Calculated properties

formula & system & theory & remark & result \\
\hline
vacancy-compensated Yb-doped Pca2₁ Hf$_{0.5}$Zr$_{0.5}$O$_2$, Yb on 12.5% of cation sites and vacancies on 3.12% of O sites & fully relaxed, one Hf$_{14}$Zr$_{14}$Yb$_4$O$_{62}$ special quasirandom structure (SQS), single-domain, x_1 along the long axis and x_3 along P, with P referenced to fluorite & GGA-PBEsol & not checked against measurements; functionals disagree widely & piezoelectric charge constant d33 -1.1 pm/V; substrate-clamped piezoelectric response d33,f along c -1.37 pm/V \\
wurtzite-type AlN with Sc substituting 25% of the cations in c-axis-oriented columns & variable-cell relaxation to zero stress, Al$_{36}$Sc$_{12}$N$_{48}$ supercell, single-domain state & r2SCAN+rVV10 & - & piezoelectric charge constant d33 13.3 pm/V; piezoelectric charge constant d31 -5.0 pm/V; piezoelectric charge constant d15 -2.6 pm/V; substrate-clamped piezoelectric response d33,f along c 8.44 pm/V \\
polar orthorhombic (Pca21) HfO2 with Tm on 12.5% of the cation sites and compensating vacancies on 3.12% of the O sites & stress-free, one quasi-random Hf28Tm4O62 cell, single domain, axis 1 the long one and 3 along the polarization as counted from fluorite & r2SCAN+rVV10 & not checked against measurements & piezoelectric charge constant d33 -1.1 pm/V; piezoelectric charge constant d31 2.4 pm/V; piezoelectric charge constant d32 -3.3 pm/V; piezoelectric charge constant d15 4.4 pm/V; piezoelectric charge constant d24 8.4 pm/V; substrate-clamped piezoelectric response d33,f along c -1.51 pm/V \\
strontium- and hafnium-codoped wurtzite GaN, with 12.5% and 12.5% of cation sites occupied, respectively & zero stress, one Ga$_{36}$Sr$_6$Hf$_6$N$_{48}$ special quasirandom structure (SQS), single-domain & r²SCAN & the same calculation in r2SCAN+rVV10 missed its lab check & piezoelectric charge constant d33 5.4 pm/V; piezoelectric charge constant d31 -2.6 pm/V; piezoelectric charge constant d15 -4.1 pm/V; substrate-clamped piezoelectric response d33,f along c 3.42 pm/V \\
wurtzite AlN alloyed with Sb at 16.7% of the cation sites & zero stress, one Al$_{40}$Sb$_8$N$_{48}$ special quasirandom structure (SQS), single-domain & r²SCAN & the same calculation in r2SCAN+rVV10 missed its lab check & piezoelectric charge constant d33 3.1 pm/V; piezoelectric charge constant d31 -0.8 pm/V; piezoelectric charge constant d15 -0.7 pm/V; substrate-clamped piezoelectric response d33,f along c 2.60 pm/V \\
polar orthorhombic HfO$_2$ (space group Pca2_1) with 12.5% of the cations replaced by In and 12.5% by Ta & fully relaxed, one Hf$_{24}$In$_4$Ta$_4$O$_{64}$ special quasirandom structure (SQS), single-domain, x_1 along the long axis and x_3 along P, with P referenced to fluorite & GGA-PBEsol & not checked against measurements & piezoelectric charge constant d33 -2.2 pm/V; piezoelectric charge constant d31 -5.4 pm/V; piezoelectric charge constant d32 -1.2 pm/V; piezoelectric charge constant d15 -3.9 pm/V; piezoelectric charge constant d24 7.5 pm/V; substrate-clamped piezoelectric response d33,f along c -4.06 pm/V \\
polar orthorhombic (Pca21) Hf0.75Zr0.25O2 with La on 12.5% of the cation sites and compensating vacancies on 3.12% of the O sites & stress-free, one quasi-random Hf21Zr7La4O62 cell, single domain, axis 1 the long one and 3 along the polarization as counted from fluorite & HSE & not checked against measurements; the polar phase is strongly distorted; uncertain, as one strain is very soft; functionals disagree widely & piezoelectric charge constant d33 0.5 pm/V \\
Gd,Ge-codoped polar orthorhombic (Pca2_1) ZrO$_2$ with Gd on 12.5% and Ge on 6.25% of the cation sites and compensating vacancies on 3.12% of the O sites & fully relaxed, one Zr$_{26}$Gd$_4$Ge$_2$O$_{62}$ special quasirandom structure (SQS), single-domain, x_1 along the long axis and x_3 along P, with P referenced to fluorite & DFT-LDA & not checked against measurements; the polar phase is strongly distorted; functionals disagree widely & piezoelectric charge constant d33 -3.7 pm/V; substrate-clamped piezoelectric response d33,f along c -3.24 pm/V \\
wurtzite Al$_{0.75}$Sc$_{0.25}$N alloyed with Lu at 8.33% of the cation sites & zero stress, one Al$_{32}$Sc$_{12}$Lu$_4$N$_{48}$ special quasirandom structure (SQS), single-domain & HSE & the same calculation in r2SCAN+rVV10 missed its lab check & piezoelectric charge constant d33 19.6 pm/V; piezoelectric charge constant d31 -7.3 pm/V; piezoelectric charge constant d15 -2.6 pm/V; substrate-clamped piezoelectric response d33,f along c 10.99 pm/V \\
calcium- and hafnium-codoped wurtzite GaN, with 8.33% and 8.33% of cation sites occupied, respectively & zero stress, one Ga$_{40}$Ca$_4$Hf$_4$N$_{48}$ special quasirandom structure (SQS), single-domain & DFT-LDA & the same calculation in r2SCAN+rVV10 missed its lab check & piezoelectric charge constant d33 5.9 pm/V; piezoelectric charge constant d31 -2.7 pm/V; piezoelectric charge constant d15 -4.3 pm/V; substrate-clamped piezoelectric response d33,f along c 3.90 pm/V \\
boron- and lutetium-codoped wurtzite AlN, with 4.17% and 4.17% of cation sites occupied, respectively & zero stress, one Al$_{44}$B$_2$Lu$_2$N$_{48}$ special quasirandom structure (SQS), single-domain & r2SCAN+rVV10 & this method missed its lab check & piezoelectric charge constant d33 5.5 pm/V; piezoelectric charge constant d31 -2.3 pm/V; piezoelectric charge constant d15 -2.5 pm/V; substrate-clamped piezoelectric response d33,f along c 4.12 pm/V \\
wurtzite-type AlN with Sc substituting 33.3% of the cations in c-axis-oriented columns & variable-cell relaxation to zero stress, Al$_{32}$Sc$_{16}$N$_{48}$ supercell, single-domain state & r2SCAN+rVV10 & - & piezoelectric charge constant d33 18.7 pm/V; piezoelectric charge constant d31 -6.9 pm/V; piezoelectric charge constant d15 -2.6 pm/V; substrate-clamped piezoelectric response d33,f along c 10.64 pm/V \\
polar orthorhombic (Pca21) Hf$_{0.5}$Zr$_{0.5}$O$_2$ with Ta on 6.25% of the cation sites and N on 3.12% of the anion sites & fully relaxed, one Hf$_{15}$Zr$_{15}$Ta$_2$O$_{62}$N$_2$ special quasirandom structure (SQS), single-domain, x_1 along the long axis and x_3 along P, with P referenced to fluorite & GGA-PBEsol & not checked against measurements & piezoelectric charge constant d33 -1.8 pm/V; piezoelectric charge constant d31 -2.9 pm/V; piezoelectric charge constant d32 -2.3 pm/V; piezoelectric charge constant d15 -3.5 pm/V; piezoelectric charge constant d24 8.7 pm/V; substrate-clamped piezoelectric response d33,f along c -3.45 pm/V \\
beryllium- and germanium-codoped wurtzite GaN, with 8.33% and 8.33% of cation sites occupied, respectively & zero stress, one Ga$_{40}$Be$_4$Ge$_4$N$_{48}$ special quasirandom structure (SQS), single-domain & HSE & the same calculation in r2SCAN+rVV10 missed its lab check & piezoelectric charge constant d33 2.2 pm/V; piezoelectric charge constant d31 -1.2 pm/V; piezoelectric charge constant d15 -2.4 pm/V; substrate-clamped piezoelectric response d33,f along c 1.62 pm/V \\
polar orthorhombic (Pca21) Hf0.5Zr0.5O2 with Lu on 12.5% of the cation sites and Ta on 12.5% of the cation sites & stress-free, one quasi-random Hf12Zr12Lu4Ta4O64 cell, single domain, axis 1 the long one and 3 along the polarization as counted from fluorite & HSE & not checked against measurements & piezoelectric charge constant d33 -1.7 pm/V; piezoelectric charge constant d31 -6.0 pm/V; piezoelectric charge constant d32 -1.7 pm/V; piezoelectric charge constant d15 -4.7 pm/V; piezoelectric charge constant d24 6.6 pm/V; substrate-clamped piezoelectric response d33,f along c -3.70 pm/V \\
Hf$_{0.5}$Zr$_{0.5}$O$_2$ (Pca2₁) doped with Ti at 18.8% of the cation sublattice & fully relaxed, one Hf$_{13}$Zr$_{13}$Ti$_6$O$_{64}$ special quasirandom structure (SQS), single-domain, x_1 along the long axis and x_3 along P, with P referenced to fluorite & r2SCAN+rVV10 & not checked against measurements; uncertain, as one strain is very soft & piezoelectric charge constant d33 -5.6 pm/V; piezoelectric charge constant d31 -21.1 pm/V; piezoelectric charge constant d32 -3.7 pm/V; piezoelectric charge constant d15 -14.7 pm/V; piezoelectric charge constant d24 7.4 pm/V \\
beryllium- and tin-codoped wurtzite GaN, with 16.7% and 16.7% of cation sites occupied, respectively & zero stress, one Ga$_{32}$Be$_8$Sn$_8$N$_{48}$ special quasirandom structure (SQS), single-domain & HSE & the same calculation in r2SCAN+rVV10 missed its lab check & piezoelectric charge constant d33 3.2 pm/V; piezoelectric charge constant d31 -1.5 pm/V; piezoelectric charge constant d15 -2.6 pm/V; substrate-clamped piezoelectric response d33,f along c 2.35 pm/V \\
polar orthorhombic (Pca21) ZrO2 with Ca on 9.38% of the cation sites and compensating vacancies on 4.69% of the O sites & stress-free, one quasi-random Zr29Ca3O61 cell, single domain, axis 1 the long one and 3 along the polarization as counted from fluorite & r2SCAN+rVV10 & not checked against measurements; the polar phase is strongly distorted; uncertain, as one strain is very soft; functionals disagree widely & piezoelectric charge constant d33 -1.5 pm/V \\
polar orthorhombic ZrO$_2$ (space group Pca2_1) with 3.12% of the cations replaced by Ca and 6.25% by Nb & fully relaxed, one Zr$_{29}$Nb$_2$CaO$_{64}$ special quasirandom structure (SQS), single-domain, x_1 along the long axis and x_3 along P, with P referenced to fluorite & r2SCAN+rVV10 & not checked against measurements & piezoelectric charge constant d33 -2.6 pm/V; piezoelectric charge constant d31 -3.2 pm/V; piezoelectric charge constant d32 -3.2 pm/V; piezoelectric charge constant d15 -2.9 pm/V; piezoelectric charge constant d24 9.3 pm/V; substrate-clamped piezoelectric response d33,f along c -4.53 pm/V \\
wurtzite GaN alloyed with La at 8.33% of the cation sites & zero stress, one Ga$_{44}$La$_4$N$_{48}$ special quasirandom structure (SQS), single-domain & HSE & the same calculation in r2SCAN+rVV10 missed its lab check & piezoelectric charge constant d33 3.9 pm/V; piezoelectric charge constant d31 -2.0 pm/V; piezoelectric charge constant d15 -4.1 pm/V; substrate-clamped piezoelectric response d33,f along c 2.69 pm/V \\
wurtzite Al$_{0.83}$Sc$_{0.17}$N alloyed with In at 4.17% of the cation sites & zero stress, one Al$_{38}$Sc$_8$In$_2$N$_{48}$ special quasirandom structure (SQS), single-domain & DFT-LDA & the same calculation in r2SCAN+rVV10 missed its lab check & piezoelectric charge constant d33 11.6 pm/V; piezoelectric charge constant d31 -4.6 pm/V; piezoelectric charge constant d15 -3.4 pm/V; substrate-clamped piezoelectric response d33,f along c 7.29 pm/V \\
polar orthorhombic ZrO$_2$ (space group Pca2_1) with 12.5% of the cations replaced by Lu and 12.5% by Ta & fully relaxed, one Zr$_{24}$Lu$_4$Ta$_4$O$_{64}$ special quasirandom structure (SQS), single-domain, x_1 along the long axis and x_3 along P, with P referenced to fluorite & GGA-PBEsol & not checked against measurements & piezoelectric charge constant d33 -2.5 pm/V; piezoelectric charge constant d31 -3.4 pm/V; piezoelectric charge constant d32 -2.5 pm/V; piezoelectric charge constant d15 -3.5 pm/V; piezoelectric charge constant d24 9.8 pm/V; substrate-clamped piezoelectric response d33,f along c -4.38 pm/V \\
polar orthorhombic (Pca21) HfO2 with Ce on 12.5% of the cation sites, with the dopants clustered on neighbouring sites & stress-free, Hf28Ce4O64 cell, single domain, axis 1 the long one and 3 along the polarization as counted from fluorite & r²SCAN & not checked against measurements & piezoelectric charge constant d33 -2.0 pm/V; piezoelectric charge constant d31 -3.9 pm/V; piezoelectric charge constant d32 -1.6 pm/V; piezoelectric charge constant d15 -2.9 pm/V; piezoelectric charge constant d24 6.7 pm/V; substrate-clamped piezoelectric response d33,f along c -3.62 pm/V \\
polar orthorhombic HfO$_2$ (space group Pca2_1) with 9.38% of the cations replaced by Sc and 9.38% by P & fully relaxed, one Hf$_{26}$Sc$_3$P$_3$O$_{64}$ special quasirandom structure (SQS), single-domain, x_1 along the long axis and x_3 along P, with P referenced to fluorite & HSE & not checked against measurements; functionals disagree widely & piezoelectric charge constant d33 1.0 pm/V; substrate-clamped piezoelectric response d33,f along c -1.27 pm/V \\